compound  symmetry  method  calculated E_g^dir [eV]
InV5O8  C2/m  r²SCAN  0.45